Calculated properties

Formula & System & Method & Remark & Result \\
\hline
a-TiO$_2$ slab with 4.1 surface OH per nm² & reaction O-H* + Ru(EtCp)2 → O-Ru(EtCp)* + EtCpH (Ru(EtCp)2 = bis(ethylcyclopentadienyl)ruthenium) at a full inhibitor layer of butanethiol (bound by BuSH + OH* → C4H9S* + H2O; 2.7 per nm²), 1.46 nm² cell & r²SCAN+rVV10 & an unconfirmed saddle; one patch of a glass that a learned potential made & Bader partial charge on the reacting H atom in the transition-state structure 0.47 e; Bader partial charge on the reacting Ru atom in the transition-state structure 0.80 e; Bader partial charge on the reacting C atom in the transition-state structure -0.23 e \\
a-SiO$_2$ slab with 4.1 surface OH per nm² & reaction O-H* + Ru(acac)3 → O-Ru(acac)2* + Hacac (Ru(acac)3 = tris(acetylacetonato)ruthenium) at a full inhibitor layer of bis(dimethylamino)dimethylsilane (bound by SiMe2(NMe2)2 + H* → SiC4H12N* + C2H7N; 2.1 per nm²), 1.45 nm² cell & r²SCAN+rVV10 & one patch of a glass that a learned potential made; the slab has a lower form & Bader partial charge on the reacting H atom in the transition-state structure 0.67 e; Bader partial charge on the reacting Ru atom in the transition-state structure 1.71 e \\
a-Si$_3$N$_4$ (F: 4.3 nm⁻², NH: 4.3 nm⁻²) & reaction N-H* + SiMe3(NMe2) → N-SiMe3* + HNMe2 (SiMe3(NMe2) = (dimethylamino)trimethylsilane), 1.16 nm² cell & r²SCAN+rVV10 & one patch of a glass that a learned potential made; the slab has a lower form & Bader partial charge on the reacting H atom in the transition-state structure 0.48 e; Bader partial charge on the reacting Si atom in the transition-state structure 2.95 e \\
adsorbate-free amorphous HfO$_2$ & etch step *OH + *OH → *O + H2O(g) (H2O forming from OH and a neighbouring OH; once the site has reacted with 2 HBr), 1.19 nm² cell & r²SCAN+rVV10 & one patch of a glass that a learned potential made & net Bader charge on the reacting H atom at the saddle point 0.63 e \\